DFT results

Bi₂AsS₂ (No. 12) by r2SCAN+rVV10 -> E_f -0.30 eV per atom